DFT results

According to DFT (r2SCAN), Li3Ce2AgS6 in C2/m has a splitting of the top two valence bands of 0.50 eV. According to DFT (r2SCAN), InSc2O in Cmcm has a PDOS(EF) of scandium 3d orbitals per eV per atom of Sc of 0.60, a PDOS(EF) of indium 5s orbitals per eV per atom of In of 0.021, a PDOS(EF) of indium 5p orbitals per eV per atom of In of 0.34 and a PDOS(EF) of oxygen 2p orbitals per eV per atom of O of 0.025. At the DFT (r2SCAN) level, β-BaB2O4 shows a m*_DOS (electrons) of 0.53 m_0, an effective density of states in the conduction band at room temperature of 9.7e+18 per cm³, a splitting between the lowest and second-lowest conduction bands of 0.77 eV, a hole effective mass of 9.1 m_0, a m*_DOS,h of 9.3 m_0 and a VB effective density of states at room temperature of 7.1e+20 per cm³. At the DFT (r2SCAN) level, Ta2Y2C3 in C2/m shows a PDOS(EF) of yttrium 4d orbitals per eV per atom of Y of 0.59, a PDOS(EF) of tantalum 5d orbitals per eV per atom of Ta of 0.61 and a PDOS(EF) of carbon 2p orbitals per eV per atom of C of 0.12. According to r²SCAN+rVV10, VCr4Te8 in P-3m1 has a zz component of the V electric-field-gradient tensor in its principal axis system of 3.24 ×10²¹ V/m², a ηQ(V) of 0.00, an absolute value of eQV_zz/h at the vanadium nucleus of 4.08 MHz and a V NQR frequency ν_NQR (highest line) of 0.874 MHz. According to hybrid DFT (HSE06), C13H15NO2 in P-1 has a calculated minimum direct band gap of 4.06 eV and a calculated band gap with SOC of 4.04 eV. According to r²SCAN+U, CuZn2IrO6 in P21/c has an average Cu Bader charge of 1.23 e, an average Zn Bader charge of 1.39 e, an average Ir Bader charge of 2.25 e and an average O Bader charge of -1.04 e. At the r²SCAN+rVV10 shifted to the HSE06 gap level, Sr3Na3SbAs2 in P-62m shows an ordinary refractive index at 589 nm of 3.45 and a refractive index at 589 nm for light polarized along c of 3.43.